First-principles data

According to r2SCAN on HSE06 geometries, Mg on Zn's site next to a vacancy of Zn in wurtzite ZnO in P63mc (charge -1, spin 1/2, about Cs symmetry, nucleus: Zn with 4 O at 1.96 to 1.98 Å, 3.55 Å from the atom with the most spin) has a quadrupole coupling eQVzz/h of ⁶⁷Zn of -1.11 MHz and a net spin on the atom (in its Voronoi cell) of 0.001 electrons. According to RPBE ΔSCF on r2SCAN+rVV10 geometries, a surface Ru atom (bonded to H, 6 Al and 4 Ru, and to C of the adsorbate; 0.1 Å above the adsorbate-free surface's top heavy atom; one of 2 alike) beside reacted GaEt3 (split into C2H5Ga (on Al and Ru) and 2 × C2H5 (on Ru)) on bare RuAl(110) (coverage 1.00 per nm²) (remark: its lab check passed, but had no case like this; other products may be lower) has a core-level Ru 3d5/2 binding-energy shift (relative to the substrate's own line) of 0.07 eV. At the harmonic transition-state theory on RPBE//rev-vdW-DF2 level, the reaction Ta(N(CH3)2)2* → Ta(N(CH3)2)* + N(CH3)2* on Si-terminated TaSi2(10-12) shows a log10 of the forward rate constant in s⁻¹ (200 °C) of 7.8, a log10 of the forward rate constant in s⁻¹ (300 °C) of 8.8, a log10 of the forward rate constant in s⁻¹ (400 °C) of 9.4 and a log10 of the backward rate constant in s⁻¹ (300 °C, per site at unit coverages) of 8.5. At the ωB97M-V/SMD//B3LYP-D4 with no outer waters level, the aqueous conversion of [Ta(C4H4O6)(OH)3(H2O)] (distorted octahedral, singlet, ligand bound by 1 alcohol O and 1 carboxyl O, protonated at alcohol O and carboxyl O) to [Ta(C4H4O6)(OH)3(H2O)2] (pentagonal bipyramidal, singlet, ligand bound by 1 alcohol O and 1 carboxyl O, protonated at alcohol O and carboxyl O) (balanced by liquid water; ligand, in any protonation state: L-tartrate) (remark: not checked against measurements) shows a standard Gibbs energy change at 25 °C of 31.5 kJ/mol. At the r²SCAN level, a Ga atom (bonded to 5 O at 1.83 to 2.13 Å) in amorphous In-Ga-Zn-O (In:Ga:Zn = 4:1:1) (pristine, quenched model 2) (remark: such values missed their lab check; a learned potential made the glass) shows a quadrupole coupling C_Q of ⁷¹Ga of -25.0 MHz and a field-gradient asymmetry η of 0.68. At the rev-vdW-DF2//r2SCAN+rVV10 level, WCl5 on amorphous SiO2 with 4.1 OH/nm² (molecular adsorption, coverage 0.69 nm⁻²) (remark: the same calculation in r2SCAN+rVV10 missed its lab check; one small patch, and a learned potential made the glass; the surface is metastable, as it has a lower form) shows an adsorption energy (negative if bound) of -0.94 eV. At the PBE0-D3(BJ)/SMD//B3LYP-D4 level, the reaction of HF2⁻ with Si(OSiH3)2(GeH3)-GeH3 in water, breaking the Si–Ge bond (cluster model of native-oxide-covered SiGe) (3 additional explicit water molecules, 1 M etchant, associative mechanism) (remark: this method missed its lab check) shows a Gibbs energy of the reactant complex relative to the separated reactants (25 °C) of 32.5 kJ/mol, a Gibbs energy of the first transition state relative to the separated reactants (Si-F forms, 25 °C) of 52.0 kJ/mol, a Gibbs energy of the first intermediate relative to the separated reactants (adduct, 25 °C) of 42.4 kJ/mol, a Gibbs energy of the second transition state relative to the separated reactants (Si-Ge breaks, 25 °C) of 50.4 kJ/mol, a Gibbs energy of the second intermediate relative to the separated reactants (with the bond broken and a new group on the center, 25 °C) of 32.4 kJ/mol and a Gibbs energy of the third transition state relative to the separated reactants (H transfer, 25 °C) of 55.3 kJ/mol. According to RPBE on r2SCAN geometries, Al_Cu at the (111) extrinsic stacking fault in Cu in Fm-3m (remark: not checked against measurements) has a segregation energy (on the site nearest the fault plane, negative if bound) of -0.032 eV and a segregation energy (on the lowest site near the fault, negative if bound) of -0.040 eV.